First-principles data

Crystal  Symmetry  System  Method  Result  lab value
HfSeS  P21/m  -  r2SCAN+rVV10  energy cost of selenium loss to the elemental solid 1.45 eV per Se atom; relative mass loss Δm/m0 for the first Se removal step 6.8 %  -
monoclinic MgFeMo2O8  C2/m  -  r2SCAN+U  E_f -2.12 eV atom⁻¹  -
triclinic Cs7Sr17I39  P1  -  r2SCAN+rVV10  average volume per atom 41.9 Å3/atom  -
LaY2C4S  Immm  -  DFT (r2SCAN)  average volume per atom 16.9 Å3/atom  -
hexagonal Cr3Mn3BP2  P-62m  -  DFT-PBE  average volume per atom 11.1 Å3/atom  -
orthorhombic Er7Ru2Po2  Imm2  element: F  DFT (r2SCAN)  abs(ΔV) per F atom added 3.3 Å3  -
MgInF3  R-3  -  hybrid DFT (HSE06)  computed bandgap energy 1.68 eV  -
monoclinic Li3HoBr6  C2/m  -  r2SCAN+rVV10  average volume per atom 25.3 Å3/atom  -
Sr2TiReO6  P4/m  double counting: following, kelvin: 600  PBEsol+DMFT at 600 K, paramagnetic  DMFT bandgap Eg in the PM phase 0.0 eV; DMFT quasiparticle mass enhancement m*/mb 1.0; DMFT electronic specific heat coefficient per formula unit 9.0 mJ/(mol K²); max. long-lived local moment mz (DMFT, PM phase) 0.0 μB; max. local √⟨m_z²⟩ (DMFT) 1.20 μB  -
monoclinic CrTi2O6  C2/c  -  DFT-PBE  maximum on-site magnetic moment 1.66 μB; energy gain of the FM state over the most stable alternative spin configuration 1.1 meV per magnetic atom  -
triclinic TiPO3F3  P-1  -  r2SCAN+rVV10  E_f -3.06 eV atom⁻¹  -
triclinic AsNF8  P1  -  r2SCAN+D4  E_f -1.55 eV atom⁻¹  -
orthorhombic CaPbO3  -  -  DFT (r2SCAN)  ε∞ (r2SCAN) 5.42  -
monoclinic FeNbO4  P2/c  -  hybrid DFT (HSE06)  computed bandgap energy 3.85 eV  optical gap 2.04 eV (monoclinic, powder, diffuse reflectance)
monoclinic CoFe3V2O10  C2  -  r2SCAN+U  E_f -1.91 eV atom⁻¹  -
cubic ZrNBr  P213  -  r2SCAN+rVV10  E_f -1.55 eV atom⁻¹  -
Li2CrO3  Cm  -  r2SCAN+U  maximum on-site magnetic moment 2.44 μB; volume magnetization μ0M 0.00 T; energy gain of the FM state over the most stable alternative spin configuration -30 meV per magnetic atom  -
MgCN2  R-3m  -  hybrid DFT (HSE06)  computed minimum direct band gap 5.90 eV  -
ilmenite-type NiMnO3  -  -  DFT (r2SCAN)  calculated density 5.77 g/cc; energy above the convex hull of competing phases -54 meV per atom; cohesive energy 5.03 eV atom⁻¹  -
rhombohedral Tl3VF6  R-3m  -  r2SCAN+U  calculated density 6.68 g/cc; energy above the convex hull of competing phases 3 meV per atom  -
rhombohedral ZrV2O7  R-3  -  DFT (r2SCAN)  calculated density 2.61 g/cc; energy above the convex hull of competing phases -41 meV per atom; cohesive energy 6.38 eV atom⁻¹  ZrV2O7 (cubic, Pa-3): density 3.0223 g/cm³ (ceramic, 300 K, XRD Rietveld refinement)
YGe3  Cmcm  -  PET-OMAD  isochoric thermal pressure coefficient γV (ML potential, 300 K) 4.09 MPa/K  -
SrEuPt2P2  P-3m1  -  DFT (r2SCAN)  average volume per atom 21.3 Å3/atom  -
trigonal Ti2TaRu2Rh  P-3m1  spin polarization neglected  DFT-PBE  shear modulus 30 GPa; Young's modulus E 86 GPa  -
monoclinic Ba2Ca(BO3)2  C2/m  -  r2SCAN+rVV10  E_f -3.16 eV atom⁻¹  -
rhombohedral ordered LiBr0.2Cl0.8  R3m  -  DFT-PBE  computed bandgap energy 4.81 eV  -
trigonal NiCuZn3Sb3  P3m1  -  DFT (r2SCAN)  E_f -0.11 eV atom⁻¹  -
orthorhombic LuSc2O3Cl3  Pmmn  -  r2SCAN+rVV10  E_f -3.34 eV atom⁻¹  -
cubic NaBaTaReO6  F-43m  -  DFT (r2SCAN)  calculated density 8.11 g/cc; cohesive energy 6.15 eV atom⁻¹; density of states at the Fermi energy 0.063 per eV per atom  -
tetragonal U3BC3  P4/mmm  -  DFT (r2SCAN)  E_f -0.35 eV atom⁻¹  -
rhombohedral Tl4BaSnTe4  R-3m  -  r2SCAN+rVV10, from the elastic constants  compressional wave speed in the polycrystal 2.39 km s⁻¹; polycrystalline shear wave velocity vs 1.29 km s⁻¹; elastic Debye temperature 128 K  -
tetragonal ordered Rb0.5Li0.5MnP  P4/nmm  -  r2SCAN+rVV10  calculated density 3.65 g/cc; energy above the convex hull of competing phases 4 meV per atom; cohesive energy 3.45 eV atom⁻¹  -